DFT results

At the r2SCAN level, ZnSr4Si3 (Pmm2) shows a Sr 4d PDOS at E_F (states/eV/Sr atom) of 0.35, a Zn 3d PDOS at E_F (states/eV/Zn atom) of 0.006 and a Si 3p PDOS at E_F (states/eV/Si atom) of 0.21.

At the r2SCAN level, Bi2Ti6N (P-3m1) shows a Ti 3d PDOS at E_F (states/eV/Ti atom) of 1.13, a Bi 6s PDOS at E_F (states/eV/Bi atom) of 0.022, a Bi 6p PDOS at E_F (states/eV/Bi atom) of 0.15 and a N 2p PDOS at E_F (states/eV/N atom) of 0.11.

At the r2SCAN level, Pt8V (I4/mmm) shows a V 3d PDOS at E_F (states/eV/V atom) of 0.92 and a Pt 5d PDOS at E_F (states/eV/Pt atom) of 0.95.

At the r2SCAN level, Au3Ca7 (P6_3mc) shows a Ca 3d PDOS at E_F (states/eV/Ca atom) of 0.50 and an Au 5d PDOS at E_F (states/eV/Au atom) of 0.034.

According to r2SCAN, CuY8Se7 (Fm-3m) has an Y 4d PDOS at E_F (states/eV/Y atom) of 0.87, a Cu 3d PDOS at E_F (states/eV/Cu atom) of 0.11 and a Se 4p PDOS at E_F (states/eV/Se atom) of 0.10.

At the r2SCAN level, ZrScAs2 (I4_1/amd) shows a Sc 3d PDOS at E_F (states/eV/Sc atom) of 0.39, a Zr 4d PDOS at E_F (states/eV/Zr atom) of 0.90, an As 4s PDOS at E_F (states/eV/As atom) of 0.005 and an As 4p PDOS at E_F (states/eV/As atom) of 0.11.

At the r2SCAN level, AlCo2Sc3 (P4/mmm) shows a Sc 3d PDOS at E_F (states/eV/Sc atom) of 0.38, a Co 3d PDOS at E_F (states/eV/Co atom) of 0.15 and an Al 3p PDOS at E_F (states/eV/Al atom) of 0.28.

According to r2SCAN, NiCrSi (Pnma) has a Cr 3d PDOS at E_F (states/eV/Cr atom) of 0.64, a Ni 3d PDOS at E_F (states/eV/Ni atom) of 0.37 and a Si 3p PDOS at E_F (states/eV/Si atom) of 0.24.

According to r2SCAN, NiMgGe (Pnma) has a Ni 3d PDOS at E_F (states/eV/Ni atom) of 0.52, a Ge 4s PDOS at E_F (states/eV/Ge atom) of 0.042 and a Ge 4p PDOS at E_F (states/eV/Ge atom) of 0.45.

According to r2SCAN, Ga2Ni4Y3 (C2/m) has an Y 4d PDOS at E_F (states/eV/Y atom) of 0.60, a Ni 3d PDOS at E_F (states/eV/Ni atom) of 0.47, a Ga 4s PDOS at E_F (states/eV/Ga atom) of 0.031 and a Ga 4p PDOS at E_F (states/eV/Ga atom) of 0.46.

According to r2SCAN, RuTbGe (Pnma) has a Tb 5d PDOS at E_F (states/eV/Tb atom) of 0.68, a Ru 4d PDOS at E_F (states/eV/Ru atom) of 0.87, a Ge 4s PDOS at E_F (states/eV/Ge atom) of 0.022 and a Ge 4p PDOS at E_F (states/eV/Ge atom) of 0.48.

At the r2SCAN level, ScYCTe (P6_3mc) shows an Y 4d PDOS at E_F (states/eV/Y atom) of 0.17, a Sc 3d PDOS at E_F (states/eV/Sc atom) of 0.22, a C 2p PDOS at E_F (states/eV/C atom) of 0.039, a Te 5s PDOS at E_F (states/eV/Te atom) of 0.001 and a Te 5p PDOS at E_F (states/eV/Te atom) of 0.12.

At the r2SCAN level, GaPd8Mn2 (Immm) shows a Mn 3d PDOS at E_F (states/eV/Mn atom) of 0.20, a Pd 4d PDOS at E_F (states/eV/Pd atom) of 0.34, a Ga 4s PDOS at E_F (states/eV/Ga atom) of 0.095 and a Ga 4p PDOS at E_F (states/eV/Ga atom) of 0.33.

At the r2SCAN level, CaY2Al (P4/mmm) shows a Ca 3d PDOS at E_F (states/eV/Ca atom) of 0.52, an Y 4d PDOS at E_F (states/eV/Y atom) of 0.83 and an Al 3p PDOS at E_F (states/eV/Al atom) of 0.21.

According to r2SCAN, Pd6Ag5Sb (Immm) has a Pd 4d PDOS at E_F (states/eV/Pd atom) of 0.21, an Ag 4d PDOS at E_F (states/eV/Ag atom) of 0.053, a Sb 5s PDOS at E_F (states/eV/Sb atom) of 0.074 and a Sb 5p PDOS at E_F (states/eV/Sb atom) of 0.47.

According to r2SCAN, FeCu3Al4 (P4/mmm) has a Fe 3d PDOS at E_F (states/eV/Fe atom) of 0.41, a Cu 3d PDOS at E_F (states/eV/Cu atom) of 0.050 and an Al 3p PDOS at E_F (states/eV/Al atom) of 0.15.